First-principles data

Ca4Pd4ZnHg in C2/m by r2SCAN (remark: without LO-TO splitting) -> highest optical phonon frequency at Γ 216 1/cm
Ba2OsBiO6 in R-3, +1.5% uniaxial strain along [1-100], other dimensions held by r2SCAN+D3(BJ) (remark: not the ground state) -> net spin moment 0.3 Bohr magnetons per atom
CdSc2S4 in P-42m by HSE03 -> computed smallest valence-to-conduction band gap at the same k-point 3.243 eV, directionally averaged hole effective mass (harmonic mean) 1.615 mₑ [experimental value: CdSc2S4 (spinel, Fd-3m): band gap 2.3 eV]
Hf2V3Ag in R-3m by r2SCAN -> cell volume per atom 17 Å³ per atom
SnSi5 in P3m1 by LDA -> cell volume per atom 22 Å³ per atom
Bi2S2BrI in Pmm2 by optB88-vdW (remark: doubtful: it relaxed to a cell whose proportions differ from the given one's by over 8%) -> effective mass of electrons 0.18 mₑ
tetragonal CaWO4, (001) in-plane biaxial strain of +1.5%, no out-of-plane cell relaxation by HSE06+BSE -> binding energy of the lowest Q = 0 exciton 1.490 eV, spectral position of the lowest-energy bright exciton 4.567 eV, refractive index n at 589 nm with electron-hole interaction 2.033 [experimental value: unstrained CaWO4 (tetragonal, I41/a): refractive index 1.92 (anisotropic)]
MoGeSi in Cmmm by rev-vdW-DF2 -> D(E) averaged from about 0.2 eV below to about 0.2 eV above EF 0.166 states/eV per atom
Sc6Ga2O in Fm-3m, on the lattice of Sc6Al2O by r2SCAN -> ρ(300 K) 83 μΩ-cm
MgY3N in Pm-3m by PET-MAD-S 1.6 (machine-learned potential) -> cell volume per atom 23 Å³ per atom
InAl2As2Sb in Pm by HSE06 -> In-site bond length averaged over the 4 nearest neighbours 2.698 Å
GaAl3PBi3 in Cm by PBEsol -> lowest zone-centre optic mode frequency (negative when imaginary) 30.81 1/cm
Cu2CdSiSSe3 in Cm, uniaxially strained by +1.6% along [100], zero transverse strain by r2SCAN+rVV10 -> energy relative to the unstrained structure 1.965 meV atom⁻¹, uniaxial stress (tension positive) 1.838 GPa
ZrAlC2 in P4/mmm by SevenNet-0 (machine-learned potential) -> cell volume per atom 12 Å³ per atom
CdHg4SSe4 in Imm2 by r2SCAN0 -> computed smallest valence-to-conduction band gap at the same k-point 0.802 eV
LaPt2Al2 in I4/mmm by MS-PBEl -> D(E) averaged from about 0.2 eV below to about 0.2 eV above EF 0.633 states/eV per atom